Simulation summary

DFT-PBEsol predicts that FePdPt2Ni4 (space group P-4m2) (at 6 GPa) has an average volume per atom of 12.0 Å3/atom.
DFT-HSE06 predicts that tetragonal YGaSnSi (space group P4/mmm, tetragonal) has a bulk modulus B of 71 GPa.
DFT-PBEsol predicts that monoclinic CuSeO3 (space group P2_1/m, monoclinic) has a mean radius of the first coordination shell around the copper site of 2.111 angstrom.
r2SCAN+rVV10 predicts that trigonal MoIr3Si5 (space group P3m1, trigonal) has a mean density of states in a window of roughly ±0.2 eV centred on E_F of 0.138 states/eV per atom.
MACE-MPA-0 (machine-learned potential) predicts that rhombohedral PbZrPI (space group R3m, rhombohedral) (remark: doubtful: it relaxed to a cell whose proportions differ from the given one's by over 8%) has an average volume per atom of 32.1 Å3/atom.
DFT (LDA) gives Ti4IrAl5 (space group P4/mmm) a mean density of states in a window of roughly ±0.2 eV centred on E_F of 0.815 states/eV per atom.
DFT-r2SCAN gives rhombohedral La2OSeF2 (space group R-3m, rhombohedral) (at 16 GPa) an average electron effective mass of 1.31 m₀.
DFT-PBEsol predicts that orthorhombic ordered Ga0.5Al0.5P0.5As0.5 (space group Pmm2, orthorhombic) (-3% biaxial strain in the (001) plane) (remark: without LO-TO splitting) has a highest phonon wavenumber at q = 0 (without LO–TO splitting) of 434 1/cm.
DFT-HSE06 gives Rh6CoPt (space group Cmmm) (remark: doubtful) an E_f of -0.08 eV per atom.
LAK gives hexagonal WNb2S6 (space group P-6m2, hexagonal) (at 1 GPa) a mean density of states in a window of roughly ±0.2 eV centred on E_F of 0.573 states/eV per atom.
DFT-PBEsol predicts that tetragonal Na2NiCl5 (space group I4mm, tetragonal) (remark: doubtful: it relaxed to a cell whose proportions differ from the given one's by over 8%) has a lowest optical phonon frequency at Γ (imaginary shown as negative) of -49.19 1/cm.
DFT-r2SCAN predicts that monoclinic Ca8CoNi3 (space group Pm, monoclinic) has an average volume per atom of 29.6 Å3/atom.